Simulation summary

| Formula | System | Method | Remark | Result |
|---|---|---|---|---|
| Ge(110) surface covered with adsorbed hydrogen | reaction GeCl4(g) + H* → GeCl3* + HCl(g) (exchange with a surface group; the two bonds swap partners) at a surface Ge atom, surface supercell of 1.36 nm² | r²SCAN+rVV10 | not checked against measurements | E_ads before reaction (negative = bound) -0.31 eV; overall reaction energy, from separated reactants to separated products -0.17 eV; product-complex energy relative to the separated reactants (products adsorbed, not yet desorbed) -0.43 eV; E_des (product) 0.26 eV |
| α-cristobalite SiO2(101) with 4.9 single silanols per nm² | etch step (*NH)SiF(CH3)2 + HCl(g) → *NH2 + SiClF(CH3)2(g) (HCl breaking the last Si-N back bond), 1.63 nm² cell | rev-vdW-DF2//r²SCAN+rVV10 | not checked against measurements; a proton is already shared or passed in the adsorbed state | adsorption energy E_ads before reaction (negative = exothermic) -0.59 eV |
| β-Si3N4(0001) with 6.0 NH2 and 6.0 NH per nm² | reaction N-H* + Cu(acac)2 → N-Cu(acac)* + Hacac (first ligand exchange), 1.50 nm² cell | HSE06-D3(BJ)//r²SCAN+rVV10 | not checked against measurements | E_ads before reaction (negative = bound) -1.19 eV; overall reaction energy, from separated reactants to separated products 0.29 eV; energy of the separated products relative to the separated reactants, at the best site found -0.11 eV; product-complex energy relative to the separated reactants (products adsorbed, not yet desorbed) -0.34 eV; E_des (product) 0.63 eV |
| Si(100)-(2×1), with one Cl on each dimer atom | etch step FNO(g) → F (held as an anion, near the surface but with no covalent bond to it) + NO (near the surface, with no covalent bond to it), with none of the surface's bonds parted, where the NO is held as a cation (the first reaction of FNO near the Si-Si back bond of (*Si)2(*SiCl)SiCl), 1.18 nm² cell | HSE06-D3(BJ)//r²SCAN+rVV10 with a ωB97M-V cluster correction | not checked against measurements | adsorption energy E_ads before reaction (negative = exothermic) -0.03 eV; energy change on forming the product from the separated reactants -0.02 eV |
| Si₀.₅Ge₀.₅(100)-(2×1), with one Cl on each dimer atom | etch step Cl(g) → Cl (on its neighbour Si), with none of the surface's bonds parted (the first reaction of Cl• near the Si-Si back bond of (*Ge)(*GeCl)(*Si)SiCl), cell area 1.22 nm² | HSE06-D3(BJ)//r²SCAN+rVV10 | not checked against measurements; one random arrangement of the alloy; without the halogen atom's spin-orbit coupling | E_ads before reaction (negative = bound) -0.23 eV |
| clean AlAs(110) surface | reaction NH3(g) → NH2* + H* (dissociative adsorption; NH2 goes to the Al atom and H to the As atom) at two bonded surface atoms (bare Al and bare As), simulation cell of area 1.36 nm² | RPBE//r²SCAN+rVV10 | not checked against measurements | adsorption energy E_ads of the reactant (negative = exothermic) -1.16 eV; E(product) − E(separated reactants) 0.16 eV |
| hydroxylated β-Ga₂O₃(010) with 5.8 terminal and 5.8 bridging OH/nm² | reaction O-SnMe3* + H2O → O-SnMe2(OH)* + CH4 (co-reactant's ligand exchange; following O-H* + SnMe4 → O-SnMe3* + CH4; the grafted Sn is bonded to one O of the surface), surface supercell of 1.37 nm² | r²SCAN+rVV10 | not checked against measurements | E_ads before reaction (negative = bound) -1.02 eV; overall reaction energy, from separated reactants to separated products -1.09 eV; energy of the separated products relative to the separated reactants, at the best site found -1.15 eV; product-complex energy relative to the separated reactants (products adsorbed, not yet desorbed) -1.27 eV; E_des (product) 0.18 eV |